the gas-phase reaction CHCCHCHCHO → CHCHCCH + HCO was studied in a collision-limit estimate on ωB97M(2)//PBE0-D3(BJ) with Lindemann falloff (remark: not checked against measurements), where its log10 of an upper bound on the rate constant in s⁻¹ (300 °C, in 100 Pa of N2) equals -18.4.
the homogeneous gas reaction PtF₆ + H → PtF₅ + HF (abstraction by H) was studied in CCSD(T)//ωB97X-D3(BJ) (remark: the same calculation in ωB97M-V missed its lab check on transition metals' reaction enthalpies; strong spin-orbit coupling is left out), where its reaction enthalpy at 298 K equals -388.8 kJ/mol.
interstitial H near the interface of amorphous HfO2 on amorphous Al2O3 (0.3 Å into the amorphous Al2O3 from interface 2, bonded to 1 O at charge +1, bonded to 2 Hf at charge -1) was studied in HISS (remark: one site in one model; a metastable level in HSE06; its depth differs with its charge; the same calculation in HSE06 missed its lab check), where its transition level above valence band of amorphous HfO2 (+1/0) equals 5.86 eV.
Within r²SCAN, a Zn atom (bonded to 4 O; 3.80 Å from the defect) at an O vacancy (charge 0; the missing O was bonded to 1 Ga and 2 Zn; nearest metals Zn at 1.3 Å, Ga at 1.8 Å, Zn at 2.8 Å, Ga at 3.0 Å and Zn at 3.1 Å) in a-GaZnO (Ga:Zn = 2:1) (remark: not checked against measurements; a learned potential made the glass; includes a lasting rearrangement of the glass; with the core hole its sign may differ) is found to have an initial-state Zn 1s binding-energy shift (relative to its element's mean in the defect-free film) of -0.14 eV and an initial-state Zn 1s binding-energy shift (relative to the same atom without the defect) of 0.11 eV.
The reaction Ru(tmm)(CO)3 → Ru(tmm)(CO)2* + CO* (Ru(tmm)(CO)3 = tricarbonyl(trimethylenemethane)ruthenium) at a full inhibitor layer of butanethiol (bound by BuSH → C4H9S* + H*; 5.1 per nm²), less one molecule per cell, on pristine C54-TiSi₂(001) (1.57 nm² slab cell, gas phase at 10 Pa) was studied in transition-state theory on rev-vdW-DF2//r2SCAN+rVV10 (remark: not checked against measurements; from a constrained structure, not a true saddle; the product can fall back, so it assumes a further step that takes 1 s; the slab has a lower form; with estimated vibrations), where its log10 of the net rate per site in s⁻¹, ignoring competing reactions (150 °C) equals -21.3, its log10 of the net rate per site in s⁻¹, ignoring competing reactions (250 °C) equals -20.2 and its log10 of the net rate per site in s⁻¹, ignoring competing reactions (350 °C) equals -19.4.
Within PBE0-D3(BJ) on r2SCAN+rVV10 geometries, the reaction Si-F + H2 → Si-H + HF of one molecule with one Si-F bond in Si₃₆F₈O₆₈ model of FSG (SiOF) containing 7 atom % F (one 1.59 Å bond chosen for a low-energy saddle point, first shell of the attacked Si: F at 1.59 Å and O at 1.61, 1.61 and 1.61 Å, first shell of the leaving F: 1 Si) (remark: barely checked against measurements; the glass is a bond-switching model; probably about 0.2 eV too low, to judge by coupled cluster on molecules) is found to have a transition-state energy (relative to the free gas and the empty glass) of 2.51 eV and an activation barrier (from the molecule's lowest state beside the bond) of 2.63 eV.
A S-for-O substitution in m-ZrO₂ (O site surrounded by 3 Zr atoms averaging 2.09 Å away, m_tot(q = +1) = 1 μB, m_tot(q = 0) = 0 μB) was studied in r²SCAN (remark: it has rearranged away from the named sites; one charge is never the lowest (negative U); the host also self-traps holes; such energies were too low in their lab check), where its vertical emission energy if radiative (hole capture at charge 0) equals 0.08 eV and its vertical photoionization energy (hole release from charge +1) equals 2.12 eV.
Within HSE06, Ge_Zn + H near the interface of amorphous Al₂O₃ on amorphous InGaZn₄O₇ (2.3 Å into the a-InGaZn₄O₇ from interface 1) (remark: one site in one model; includes a wider rearrangement of the stack; not checked against measurements) is found to have a binding energy (positive if bound) relative to interstitial H 6.9 Å into the amorphous InGaZn4O7 (Fermi level at the CBM of amorphous InGaZn4O7) of -0.67 eV.
Within optB88-vdW//rev-vdW-DF2, the elementary step Ni(CH₃C(O)CHC(CH₂)O)(acac)_ad → Ni(acac)_ad + CH₃C(O)CHC(CH₂)O_ad on the Ni/Si-terminated (111) face of NiSi (acac: acetylacetonate) (remark: this method puts whole depositions too far uphill; close to its periodic image, so may depend on the cell's size) is found to have a reaction energy (each species adsorbed separately) of -0.93 eV.
An O atom (bonded to 2 In and 2 Zn; 3.19 Å from the defect) at an O vacancy holding one H (charge +1; as H on metal; the missing O was bonded to 2 In and 1 Zn; nearest metals Zn at 1.8 Å, In at 2.1 Å, Zn at 2.7 Å, In at 2.7 Å and Zn at 2.9 Å) in a-InZnO (In:Zn = 1:3) was studied in HSE06 on r2SCAN geometries (remark: such values missed their lab check; a learned potential made the glass; includes a lasting rearrangement of the glass; the sign means little, as η is near 1), where its quadrupole coupling C_Q of ¹⁷O equals 1.78 MHz.
Within r2SCAN+rVV10, the reaction N-H* + CoCp(CO)2 → N-Co(CO)2* + CpH (CoCp(CO)2 = dicarbonyl(cyclopentadienyl)cobalt) on a-Si₃N₄ with 4.3 NH₂/nm² and 4.3 NH/nm² (1.16 nm² surface unit cell) (remark: its edge-sharing tetrahedra may be unusually reactive; one patch of a glass that a learned potential made; the slab has a lower form) is found to have a length of the new Co-N bond in the product of 1.87 Å.
Within transition-state theory on HSE06-D3(BJ)//r2SCAN+rVV10, the reaction O-H* + MoCl5 → O-MoCl4* + HCl at a full inhibitor layer of bis(dimethylamino)dimethylsilane (bound by SiMe2(NMe2)2 + H* → SiC4H12N* + C2H7N; 2.1 per nm²) on a-SiO₂ (4.1 OH/nm²) (1.45 nm² slab cell, gas phase at 10 Pa) (remark: not checked against measurements; its electronic state is in doubt; one patch of a glass that a learned potential made; the slab has a lower form; with estimated vibrations) is found to have a Arrhenius activation energy of the reaction from the adsorbed state (400 °C) of 1.31 eV, a log10 of the rate constant of the reaction from the adsorbed state in s⁻¹ (400 °C) of 3.4, a log10 of the reverse rate constant in s⁻¹ (400 °C) of 10.2 and a log10 of the reaction probability per collision (400 °C) of -8.0.
Within r²SCAN, an O atom (bonded to 4 Zn; 3.45 Å from the defect) at an O vacancy (charge +2; the missing O was bonded to 4 Zn; nearest metals Zn at 2.3 Å, Zn at 2.7 Å, Zn at 2.8 Å, Zn at 3.4 Å and Zn at 3.7 Å) in a-GaZnO (Ga:Zn = 1:5) (remark: such values missed their lab check; a learned potential made the glass; the sign means little, as η is near 1) is found to have a quadrupole coupling C_Q of ¹⁷O of -2.01 MHz and a field-gradient asymmetry η of 0.93.
an adlayer of CH3CH(CH2)CH3 on Al/Ni-terminated NiAl(110) (0.94 nm² cell) was studied in optB88-vdW//rev-vdW-DF2 (remark: not checked against measurements; the surface itself rearranges; a forced packing, past saturation), where its mean formation energy per adsorbate (6.4 per nm², against CH4(g) and H2(g)) equals 3.32 eV.
An O atom (of a hydroxyl; neighbours In at 2.17 Å (which has 5 O), Zn at 2.26 Å (6 O), In at 2.27 Å (5 O); H at 0.971 Å; 0.97 Å from the defect) at interstitial H (charge +1; as a hydroxyl; nearest metals In at 2.5 Å, In at 2.6 Å, Zn at 2.7 Å, In at 2.8 Å and Zn at 2.8 Å) in In-Ga-Zn oxide (amorphous, 1:1:2 metal atomic ratio) was studied in r2SCAN with half a core hole (remark: such values missed their lab check; a learned potential made the glass), where its shift of the onset of the O K-edge absorption (relative to the same atom without the defect) equals 2.24 eV and its shift of the centroid of the O K-edge absorption (relative to the same atom without the defect) equals 1.41 eV.
the gas-phase reaction ZnCp2 → ZnCp + Cp was studied in PBE0-D3(BJ), where its shortest Zn-C distance to the leaving ligand in the reactant equals 1.977 Å, its longest Zn-C distance to the leaving ligand in the reactant equals 3.293 Å, its total Wiberg-Mayer bond order to the leaving ligand equals 0.68, its relaxed force constant of the bond that breaks equals 182 N/m, its Bader charge on the leaving ligand in the reactant equals -0.45 e and its electronic dissociation energy to unrelaxed fragments equals 287 kJ/mol.
Within ωB97M-V//ωB97X-D3(BJ), the reactant complex of the gas-phase ligand exchange Rh(C2H4)2(acac) + AlH3 → RhH(C2H4)2 + AlH2(acac) (singlet; acac: acetylacetonate) (remark: not checked against measurements) is found to have an enthalpy at 298 K relative to the separated reactants of -76.1 kJ/mol.
Mo 3-atom cluster on dimerized Si(100)-(2×1) carrying a single F on every dimer atom (lowest energy found, reactions with the surface allowed) was studied in r2SCAN+rVV10 (remark: this method missed its lab check; an atom lies within the surface; includes the cost of raising sunken adatoms to the surface; it reacts with the surface, and a lower structure may well be missing), where its binding energy per atom against isolated adatoms (positive if bound) equals 0.95 eV.
electron-impact ion-pair formation from gas-phase GaHFCl giving GaFCl⁺ and H⁻ was studied in CCSD(T)//ωB97X-D3(BJ) (remark: not checked against measurements), where its thermochemical threshold energy at 0 K equals 11.28 eV.
the product complex of the gas-phase protolysis Ru(EtCp)2 + HI → Ru(EtCp)I + EtCpH (singlet; EtCpH: 1-ethylcyclopentadiene) was studied in ωB97X-D3(BJ), where its entropy at 298 K and 1 bar relative to the separated reactants equals -151.6 J/(mol K) and its total Hirshfeld charge on the first reactant's atoms equals 0.26 e.
Within ωB97M-V//ωB97X-D3(BJ), the gas-phase dissociative ionization e⁻ + SiMe2(NMe2)2 → SiMe(NMe2)2 + CH3⁺ + 2 e⁻ (remark: not checked against measurements) is found to have a thermochemical threshold energy at 0 K of 13.75 eV.
Within optB88-vdW//rev-vdW-DF2, the surface reaction CH₂* → CH* + H* on the Al-terminated γ-TiAl(110) surface (remark: not checked against measurements) is found to have a reaction energy (each species adsorbed separately) of -0.39 eV.
Within r2SCAN-D4/SMD//B3LYP-D4, the Ta-O hydrolysis step in acidic wet etching of Ta₂O₅ (modeled by the TaO(OH)₂-OTaO(OH)₂ cluster) with aqueous H₃O⁺ (2 additional explicit water molecules, 1 M etchant, hydrolysis) (remark: this method missed its lab check; includes the metal's uptake of water; the metal may hold too few waters; forms with a further bridge, which can be much lower, were left out) is found to have a Gibbs energy of the reactant complex relative to the separated reactants (25 °C) of -58.5 kJ/mol, a Gibbs energy of the transition state relative to the separated reactants (Ta-O breaks, 25 °C) of 6.7 kJ/mol and a Gibbs energy of the product complex relative to the separated reactants (25 °C) of -24.5 kJ/mol.
Within rev-vdW-DF2//r2SCAN+rVV10, the reaction Cu* + Al(CH3)3(g) → [1 Al in Cu's place, with 1 CH3 adsorbed]* + Cu(CH3)2(g) at a top Cu atom (originally bonded to 3 O) on CuO (111) surface, no adsorbates (surface unit cell of 1.39 nm²) (remark: not checked against measurements; a state may be metastable; electrons also move or pair; its electronic state is in doubt; r2SCAN+rVV10 distorts this crystal's cell) is found to have a reaction energy of the conversion of -0.93 eV.
Within optB88-vdW//rev-vdW-DF2, the elementary step SiFI₃* + * → SiFI₂* + I* on TaSi₂(101̄2) with Si termination (remark: not checked against measurements; the surface itself rearranges) is found to have a reaction energy (each species adsorbed separately) of -1.51 eV.
Within harmonic transition-state theory on r2SCAN+rVV10//rev-vdW-DF2, the Langmuir–Hinshelwood step CH₃OH* + Cl* → CH₃O* + HCl* on the (111) surface of Rh precovered with 6.0 Cl per nm² (1.01 nm² surface supercell) (remark: the same calculation in rev-vdW-DF2 missed its lab check on clean surfaces' barriers; the slab's lower magnetic state isn't used) is found to have a log10 of the forward rate constant in s⁻¹ (200 °C, per site at unit coverages) of -5.0, a log10 of the forward rate constant in s⁻¹ (300 °C, per site at unit coverages) of -1.8, a log10 of the forward rate constant in s⁻¹ (400 °C, per site at unit coverages) of 0.5 and a log10 of the backward rate constant in s⁻¹ (300 °C, per site at unit coverages) of 7.5.
a single Pt adatom on bare InP(110) was studied in HSE06+D3(BJ)//r2SCAN+rVV10 (remark: the same calculation in r2SCAN+rVV10 missed its lab check on metal adatoms; the adatom is metastable, as it's lower once it enters or rearranges the surface), where its adsorption energy from the free atom (negative if bound) equals -4.708 eV.
Within ωB97M-V//ωB97X-D3(BJ), gaseous In(vinyl)2⁻ (anion of: divinylindium) is found to have a ground-state spin multiplicity of 1.
Within CCSD(T)//ωB97X-D3(BJ), the gas-phase dissociative electron attachment e⁻ + BOBr → BO + Br⁻ (remark: not checked against measurements) is found to have a thermochemical threshold energy at 0 K of 1.05 eV.
Within r2SCAN-D4//ωB97X-D3(BJ), the gas-phase dissociative ionization e⁻ + AsCl2(OtBu) → AsCl(OtBu) + Cl⁺ + 2 e⁻ (remark: not checked against measurements) is found to have a thermochemical threshold energy at 0 K of 16.35 eV.
Within RPBE//rev-vdW-DF2, the reaction Ru(EtCp)2* → Ru(EtCp)* + (EtCp)* on Ru(10-15) precovered with 1.2 (EtCp) per nm² (1.69 nm² cell) (remark: the top lies below the separated reactants or products) is found to have an energy of the transition state relative to the gas-phase reactant of 0.66 eV and an energy of the transition state less that on the clean surface, both relative to the gas of 0.37 eV.
A Ru-for-Hf substitution in monoclinic HfO₂ (space group P2₁/c, No. 14) (charge -3, spin 1/2, about C1 symmetry, nucleus: O with 3 Hf at 2.04 to 2.13 Å, 3.14 Å from the atom with the most spin) was studied in HSE06 (remark: this charge is never the stable one), where its principal ¹⁷O hyperfine value (smallest in size) equals -1.79 MHz, its principal ¹⁷O hyperfine value (middle in size) equals -1.85 MHz, its principal ¹⁷O hyperfine value (largest in size) equals -3.58 MHz and its core-polarization part of the isotropic ¹⁷O hyperfine coupling equals 0.19 MHz.